Simulation summary

Task: estimate the PBE0-D3(BJ)//ωB97X-D3(BJ) result for the reaction Co(CO)<sub>3</sub>(NO)(g) + e⁻ → Co(CO)<sub>2</sub>(NO)⁻(g) + CO⁺(g) + e⁻ (remark: not checked against measurements).
Answer: thermodynamic threshold energy at 0 K 13.66 eV

Q: What does r²SCAN-D4//ωB97X-D3(BJ) give for the reaction CoH(CO)<sub>4</sub>(g) + e⁻ → CoH(CO)<sub>3</sub>⁻(g) + CO⁺(g) + e⁻ (remark: not checked against measurements; the double hybrid and the other functionals disagree)?
A: The thermodynamic threshold energy at 0 K is 13.57 eV.

Q: What does LDA give for polar orthorhombic (Pca21) Hf0.75Zr0.25O2 with uncompensated vacancies on 1.56% of the O sites (stress-free, one quasi-random Hf24Zr8O63 cell, single domain, axis 1 the long one and 3 along the polarization as counted from fluorite) (remark: not checked against measurements)?
A: The stiffness matrix element C11 is 418 GPa, the stiffness matrix element C22 is 404 GPa, the stiffness matrix element C33 is 376 GPa, the stiffness matrix element C23 is 135 GPa, the stiffness matrix element C13 is 132 GPa and the stiffness matrix element C12 is 171 GPa.

Q: What does r²SCAN give for a pair of substitutional Ti and S atoms on the Cu sublattice of Cu (No. 225) (108-site supercell, pair separation 2.40 Å, lattice-site separation 2.53 Å, 4 common host neighbors)?
A: The change in total relaxation volume on association of the two defects is 0.1 Å3, the largest displacement among the host lattice atoms is 0.13 Å, the q<sub>Bader</sub>(Ti) is 1.40 e, the d<sub>min</sub>(Ti-Cu) is 2.57 Å, the displacement of Ti from the ideal lattice site is 0.07 Å and the q<sub>Bader</sub>(S) is -0.84 e.